r2SCAN+rVV10 shifted to the HSE06 gap run on Ba1 Ca3 Se4 (space group P4/mmm, tetragonal) finished: static refractive index n(0) = 2.24, electronic part of the relative permittivity (εel) = 5.01, refractive index at a wavelength of 589 nm = 2.36, birefringence in the long-wavelength limit = 0.002, optical birefringence at 589 nm = 0.004, Abbe no. = 13
r2SCAN shifted to the HSE06 gap run on Ir1 Li4 O6 Ru1 (space group C2, monoclinic) finished: static refractive index n(0) = 3.33, electronic part of the relative permittivity (εel) = 11.1, birefringence in the long-wavelength limit = 1.367, optical birefringence at 589 nm = 1.655, direct optical absorption onset E_onset at 1 μm⁻¹ = 1.14 eV, calculated excess of the optical onset over the energy gap = 0.08 eV
r2SCAN shifted to the HSE06 gap run on Ca2Sb2O7 (space group Imma) finished: static refractive index n(0) = 1.85, electronic part of the relative permittivity (εel) = 3.44, refractive index at a wavelength of 589 nm = 1.88, birefringence in the long-wavelength limit = 0.012, optical birefringence at 589 nm = 0.012, Abbe no. = 42
r2SCAN shifted to the HSE06 gap run on Ca2UO5 (space group P21/c) finished: static refractive index n(0) = 1.94, electronic part of the relative permittivity (εel) = 3.76, refractive index at a wavelength of 589 nm = 1.98, birefringence in the long-wavelength limit = 0.110, optical birefringence at 589 nm = 0.113, Abbe no. = 32
r2SCAN shifted to the HSE06 gap run on Gd4 N2 S3 (space group C2/m, monoclinic) finished: static refractive index n(0) = 2.45, electronic part of the relative permittivity (εel) = 6.00, refractive index at a wavelength of 589 nm = 2.60, birefringence in the long-wavelength limit = 0.036, optical birefringence at 589 nm = 0.049, direct optical absorption onset E_onset at 1 μm⁻¹ = 3.10 eV
r2SCAN shifted to the HSE06 gap run on Cs2Mg2W3O12 (space group P213) finished: static refractive index n(0) = 1.79, electronic part of the relative permittivity (εel) = 3.21, refractive index at a wavelength of 589 nm = 1.82, Abbe no. = 42, direct optical absorption onset E_onset at 1 μm⁻¹ = 6.50 eV, calculated excess of the optical onset over the energy gap = 0.11 eV
r2SCAN+rVV10 shifted to the HSE06 gap run on Cl4 Cu1 Mg1 (space group P2_1/c, monoclinic) finished: static refractive index n(0) = 1.86, electronic part of the relative permittivity (εel) = 3.44, refractive index at a wavelength of 589 nm = 1.93, birefringence in the long-wavelength limit = 0.082, optical birefringence at 589 nm = 0.094, Abbe no. = 10
r2SCAN+rVV10 shifted to the HSE06 gap run on Cl1 Cs4 H1 Te1 (space group I4mm, tetragonal) finished: static refractive index n(0) = 1.84, electronic part of the relative permittivity (εel) = 3.38, refractive index at a wavelength of 589 nm = 1.93, birefringence in the long-wavelength limit = 0.012, optical birefringence at 589 nm = 0.009, Abbe no. = 10